Simulation summary

Within PBEsol+SOC, Co2 Cu2 Fe3 (space group C2/m, No. 12) (on the lattice of Ru3Cu2Co2) is found to have a net magnetization of 1.58 Bohr magnetons per atom. K2Cd2STeSe (space group Cm) (-1.5% biaxial strain in the (001) plane) was studied in GGA-PBEsol (remark: doubtful), where its directional harmonic mean hole mass ⟨1/mh*⟩⁻¹ equals 0.456 mₑ. C6H6INO (space group P2_1, No. 4) was studied in rVV10, where its V/N equals 11.3 Å³ per atom. Li2 Na1 Rh3 Se6 (space group R-3, No. 148) (on the lattice of NaLi2Rh3S6) was studied in TPSS, where its electron band mass equals 0.47 mₑ. Al1 Ge1 O5 Y1 (space group Pbam, No. 55) (+4.5% biaxial strain in the (010) plane, other dimensions held) was studied in GGA-PBEsol (remark: doubtful), where its directional harmonic mean hole mass ⟨1/mh*⟩⁻¹ equals 1.526 mₑ. Within rev-vdW-DF2, TeI4 (space group I41/amd) (-1.2% biaxial strain in the (001) plane) is found to have an electron band mass of 0.98 mₑ. Within WC, La4CuO7 (space group C2/m) (+1.6% uniaxial strain along [100], other dimensions held) is found to have a computed energy band gap of 0.00 eV. Mg2 Pb3 S3 Se2 (space group R-3m, No. 166) was studied in r²SCAN, where its onset energy of strong light absorption (abs. coeff. 10/μm) equals 2.595 eV, its reflectance R at λ = 589 nm equals 33.84 %, its n(589 nm) equals 3.780, its Im(ñ) at 589 nm equals 0.065, its n(193 nm) equals 1.259 and its Im(ñ) at 193 nm equals 1.612. alpha-MnSO4 (+3% shear strain between [010] and [100]) was studied in r²SCAN, where its mean nearest-neighbour (NN) spacing equals 1.577 angstrom, its shortest O–neighbor distance in the first coordination shell equals 1.457 angstrom and its first-shell O bond distance (max.) equals 1.498 angstrom. Within GAM, P1 Pb1 Pt5 (space group P4/mmm, No. 123) is found to have a mean density of states in a window of roughly ±0.2 eV centred on EF of 0.352 states/eV per atom, an arithmetic mean of the Voigt and Reuss shear moduli of 54.05 GPa, a Hill Young's modulus EH of 146.0 GPa, an elastic stiffness coefficient c11 of 240.0 GPa, an elastic stiffness coefficient c12 of 194.4 GPa and an elastic stiffness coefficient c13 of 90.45 GPa. Within PBEsol+DMFT, Fe4 Ta1 W1 (space group P-3m1, No. 164) is found to have a maximum PM-phase persistent d-shell moment of 0.756 μ_B, a maximum equal-time d-shell moment of 1.974 μ_B and a m*/m_band of 1.806. Within r²SCAN, Ge1 N2 Ti3 (space group P6_3/mmc, No. 194) (-0.75% biaxial strain in the (11-20) plane) is found to have a mean density of states in a window of roughly ±0.4 eV centred on EF of 0.437 states/eV per atom, a strain energy of 1.783 meV atom⁻¹ and a mean biaxial stress (tension positive) of -3.180 GPa. Within revTPSS, Hg1 Mg2 S2 Te1 (space group P3m1, No. 156) is found to have a V/N of 27.1 Å³ per atom. Ge1 Sb1 Zr6 (space group Pm-3, No. 200) (on the lattice of Nb6GeSb) was studied in r²SCAN, where its mean density of states in a window of roughly ±0.2 eV centred on EF equals 1.020 states/eV per atom. Within rev-vdW-DF2, In4 Y1 (space group P2_1/m, No. 11) is found to have a formation energy per atom of -0.30 eV/atom. Within GGA-PBEsol, anti-ThCr2Si2-type Gd2BiO2 (+3% shear strain between [001] and [100]) is found to have a computed energy band gap of 0.00 eV. Zr2N2Te (space group P-3m1) was studied in MACE-MPA-0 (machine-learned potential), where its V/N equals 16.9 Å³ per atom. Within HLE16, Al3 Au1 In2 Se8 (space group P-4, No. 81) is found to have an electron band mass of 0.30 mₑ. Within MACE-MPA-0 (machine-learned potential), C6 Ge3 Ta2 Ti1 (space group P3m1, No. 156) is found to have a V/N of 12.9 Å³ per atom. Ge1 O6 Sc1 Ta1 (space group P4_2nm, No. 102) was studied in DFT-LDA (remark: doubtful: it includes the strain energy of another functional's geometry), where its formation energy per atom equals -3.00 eV/atom. Be2 Cd3 S1 Se4 (space group R3m, No. 160) was studied in MACE-MPA-0 (machine-learned potential), where its softest optical mode frequency at q = 0 (negative if unstable) equals 23.34 cm-1. Within r²SCAN, GaAlNSb (space group P3m1) (remark: doubtful) is found to have a Fermi-surface average of vF of 8.834 10⁵ m/s. Within MACE-MPA-0 (machine-learned potential), Co1 Lu4 O12 Sc2 (space group P1, No. 1) (remark: without LO-TO splitting) is found to have a maximum zone-center phonon frequency (no LO-TO splitting) of 586 cm-1. 1T-CrTe2 (on the lattice of NbTe2) was studied in DFT-LDA, where its mean density of states in a window of roughly ±0.2 eV centred on EF equals 0.601 states/eV per atom, its Fermi-surface average of vF equals 3.911 10⁵ m/s, its electron spin polarization in an energy window around EF equals 60.06 % and its maximum local spin moment equals 2.319 μ_B. O8 Pd2 Pt1 Zn2 (space group C2/m, No. 12) was studied in GGA-PBEsol, where its V/N equals 11.3 Å³ per atom. SnGeSi3 (space group C2/m) was studied in MACE-MPA-0 (machine-learned potential), where its θD from the mean sound velocity equals 341.6 K. Ga2 S5 Sb2 Se1 (space group C2, No. 5) was studied in HSE, where its computed energy band gap equals 1.98 eV. Within HISS, Co1 Cu3 (space group P4/nmm, No. 129) is found to have a mean density of states in a window of roughly ±0.2 eV centred on EF of 0.269 states/eV per atom and an electron spin polarization in an energy window around EF of -23.87 %. Li2InBS4 (space group Aem2) was studied in HSE, where its computed energy band gap equals 3.31 eV. cubic La2O3 (space group Ia-3, No. 206) was studied in r²SCAN, where its computed energy band gap equals 3.90 eV. Experimentally, La2O3 (C-form, Ia-3) has an optical gap of 5.6 eV (film, onset of strong absorption, UV absorption edge). Within r²SCAN+rVV10, Cs2 Ni1 Pd1 Se4 Tl2 (space group Pmm2, No. 25) is found to have a formation energy per atom of -0.69 eV/atom. AuGaTe2 (space group I4/mcm) was studied in HSEsol, where its computed energy band gap equals 0.00 eV.